According to HSE06 on r²SCAN+rVV10 geometries, Be-doped rocksalt Zn$_{0.67}$Mg$_{0.33}$O with 8.33% of the cation sites substituted (zero external stress, random alloy modelled by one Zn$_{28}$Mg$_{16}$Be$_{4}$O$_{48}$ SQS) (remark: the same calculation in r2SCAN+rVV10 missed its lab check) has an energy relative to the wurtzite phase of 153.8 meV per formula unit.
According to ωB97M-V//ωB97X-D3(BJ), gaseous As(SiH3)3 (name: tris(silyl)arsine) has a Si 3p share of the extra electron's orbital in the relaxed anion of 38 %, a As 4p share of the extra electron's orbital in the relaxed anion of 34 %, a Si 3s share of the extra electron's orbital in the relaxed anion of 14 %, a H 1s share of the extra electron's orbital in the relaxed anion of 9 % and a root-mean-square radius of the extra electron's orbital in the relaxed anion of 2.5 Å.
According to r²SCAN + Landauer transport, Sc at the Σ5 (310)[001] symmetric tilt grain boundary of Cu (fcc) (substitutional (Cu replaced), solute loading 1.24 atoms per nm²) (remark: this method missed its lab check on pure metals' clean boundaries; may not be converged) has a specific resistance added to the clean boundary's of 0.070 fΩ m², a specific resistance of 0.222 fΩ m², a mean electron reflection probability of 20.3 % and a Landauer conductance per area of 0.9127 ×10¹⁵ S/m².
At the r²SCAN level, V_O–Cl complex near the a-SiO$_{2}$/a-InGaZnO$_{4}$ interface, model 2 (0.4 Å into the a-SiO$_{2}$ from interface 1) (remark: one site in one model; includes a wider rearrangement of the stack; not checked against measurements) shows a passivation reaction energy (negative if exothermic) exchanging atoms with Cl2 molecules (Fermi level at mid-gap of amorphous InGaZnO4) of -3.14 eV and a passivation reaction energy (negative if exothermic) from HCl, releasing 1/2 H2 (Fermi level at mid-gap of amorphous InGaZnO4) of -2.17 eV.
According to r²SCAN, fcc Ir (Fm-3m) (remark: not checked against measurements) has a ballistic conductance per area (across the (001) plane) of 2.02 ×10¹⁵ S/m², a ballistic conductance per area (across the (110) plane) of 2.01 ×10¹⁵ S/m², a ballistic conductance per area (across the (111) plane) of 1.89 ×10¹⁵ S/m² and a ballistic conductance per area (mean over all planes) of 2.01 ×10¹⁵ S/m².
According to GGA-PBEsol, the band of the twist of SiH2 bonded to two Si (mixed with the wag of SiH2 bonded to two Si; one mode per cell) at the reacting site after the step Si2H6(g) → Si2H5* + H* (at the two atoms of one dimer (bare Si and bare Si)) on Si(001)-2×1 surface without adsorbates (2.4 nm² surface cell) (remark: the product may have lower forms) has a harmonic wavenumber of 619 cm-1.
At the r²SCAN level, H trapped at a vacancy of Al in AuAl2 (Fm-3m) (H next to 1 Au and 1 Al) (remark: rough, from a coarse k-mesh) shows a relaxation volume of -1.1 Å³.
According to r²SCAN, the CTB on (111) in cubic elemental ruthenium (Fm$\bar{3}$m) (ε$_{zz}$ = −3% (z ∥ plane normal), enthalpy at the corresponding fixed σ$_{zz}$) (remark: rough) has an expansion normal to the fault of -0.04 Å.
At the PBEsol ΔSCF on r²SCAN+rVV10 geometries level, a Cl atom (bonded to Sn; Cl-Sn 2.34 Å; one of 2 alike) of intact adsorbed SnCl4 on amorphous Al$_{2}$O$_{3}$ bearing 7.2 OH groups per square nanometer (coverage = 0.90/nm2) (remark: its lab check passed, but had no case like this; one small patch, and a learned potential made the glass; the surface is metastable, as it has a lower form) shows a core-level Cl 2p3/2 binding energy (from the vacuum level of the adsorbate-free surface, calibrated to one measured line) of 203.42 eV.
At the transition-state theory on rev-vdW-DF2//r²SCAN+rVV10 level, the reaction [C8H11O2Si]* + Mo(CO)6 → [C8H11O2Si]Mo(CO)5* + CO at a full inhibitor layer of trimethoxy(phenyl)silane (bound by SiPh(OMe)3 + H* → SiC8H11O2* + CH4O; 2.1 per nm²), less one molecule per cell, on amorphous SiO$_{2}$ surface bearing 4.1 OH groups per nm² (lateral cell area 1.45 nm², under 10 Pa of gas) (remark: not checked against measurements; one patch of a glass that a learned potential made; the reference layer relaxed to a lower form; the slab has a lower form; with estimated vibrations) shows a log10 of the rate constant of the reaction from the adsorbed state in s⁻¹ (250 °C) of -4.0.
At the r²SCAN-D4//PBE0-D3(BJ) level, the gas-phase reaction ZnCl(NMe2) → ZnHCl + MeN=CH2 (remark: not checked against measurements) shows a reaction enthalpy at 298 K of 90.0 kJ/mol.
According to LDA, perovskite-structured PbSnO$_{3}$ (equilibrium R3c lattice, pseudocubic axes a, b, c from shortest to longest) (remark: this method missed its lab check) has a lattice constant a of 4.046 Å, a lattice constant b of 4.046 Å, a lattice constant c of 4.046 Å and a volume per formula unit of 66.23 Å³.